{"formula": "OH-terminated amorphous HfO2 (6.7 OH nm⁻²)", "case": "reaction O-H* + Hf(MeCp)2Me2 → O-Hf(MeCp)2Me* + CH4 (Hf(MeCp)2Me2 = dimethylbis(methylcyclopentadienyl)hafnium) at a full inhibitor layer of acetic acid (bound by AcOH + OH* → C2H3O2* + H2O; 6.7 per nm²), less one molecule per cell,, 1.19 nm² supercell, gas pressure 10 Pa", "xc": "transition-state theory on optB88-vdW//r²SCAN+rVV10", "remark": "not checked against measurements; a surface atom is drawn up, over an unknown barrier; an unconfirmed saddle; one patch of a glass that a learned potential made; with estimated vibrations", "base-10 logarithm of the per-site net rate in s⁻¹ at 150 °C, assuming no competing reactions": -6.6, "base-10 logarithm of the per-site net rate in s⁻¹ at 250 °C, assuming no competing reactions": -5.8, "base-10 logarithm of the per-site net rate in s⁻¹ at 350 °C, assuming no competing reactions": -5.2}
{"formula": "single gas-phase pair of neutral He and W atoms", "case": "lowest state found, E(AB) − E(A) − E(B)", "xc": "scalar-relativistic PBE0", "remark": "not checked against measurements; lacks spin-orbit coupling, which matters here", "pair potential V(r) at r = 0.6 Å [eV]": 142.5, "pair potential V(r) at r = 0.7 Å [eV]": 84.69, "pair potential V(r) at r = 0.8 Å [eV]": 52.39, "pair potential V(r) at r = 0.9 Å [eV]": 33.23, "pair potential V(r) at r = 1 Å [eV]": 21.15, "pair potential V(r) at r = 1.1 Å [eV]": 13.42}
{"formula": "an isolated pair of neutral F and Ti atoms", "case": "lowest electronic state found, spin-unrestricted", "xc": "scalar-relativistic r²SCAN", "difference between the numbers of majority- and minority-spin electrons at 0.4 Å": 1, "difference between the numbers of majority- and minority-spin electrons at 0.45 Å": 1, "difference between the numbers of majority- and minority-spin electrons at 0.5 Å": 3, "difference between the numbers of majority- and minority-spin electrons at 0.6 Å": 3, "difference between the numbers of majority- and minority-spin electrons at 0.7 Å": 3, "difference between the numbers of majority- and minority-spin electrons at 0.8 Å": 3}
{"formula": "amorphous MoO3 with 4.1 × 10¹⁴ OH/cm² (model of Mo native oxide)", "case": "reaction O-H* + Si(nPr)(OMe)3 → O-Si(nPr)(OMe)2* + MeOH (Si(nPr)(OMe)3 = trimethoxy(propyl)silane), cell footprint 1.46 nm²", "xc": "r²SCAN+rVV10", "remark": "one patch of a glass that a learned potential made", "d_Si-O (new bond, product state) [Å]": 1.69}
{"formula": "amorphous oxide of In and Zn in the atomic ratio 1:3", "case": "18 In atoms, no defects, quench #1", "xc": "DFT (r2SCAN)", "remark": "not checked against measurements; a learned potential made the glass", "σ of the initial-state In 1s CLS over atoms [eV]": 0.24, "lowest In 1s binding energy relative to the mean over In atoms (initial state) [eV]": -0.58, "initial-state E_B,max − ⟨E_B⟩ for the In 1s level of these atoms [eV]": 0.31}
{"formula": "gas-phase reaction WOF → WF + O", "xc": "CCSD(T)//PBE0-D3(BJ)", "remark": "not checked against measurements", "ΔH_298K of reaction [kJ/mol]": 753.4}
{"formula": "bare W(110)", "case": "ordered monolayer of the alcohol C8H18O (R-OH → RO* + ½ H2, R = octyl), 3.54 molecules per nm², 1 per cell", "xc": "optB88-vdW on rev-vdW-DF2 geometries", "remark": "not checked against measurements; noisy by about 0.05 eV", "work function of the unfunctionalized surface [eV]": 5.05}
{"formula": "the reaction Al(iPr-amd)(C2H5)2* → Al(iPr-amd)(C2H5)* + C2H5* on Al-terminated θ-CuAl2(001)", "case": "iPr-amd: N,N'-diisopropylacetamidinate", "xc": "RPBE//rev-vdW-DF2", "remark": "the reactant is unbound in this method, so this means little", "activation barrier relative to the adsorbed reactant [eV]": 0.78}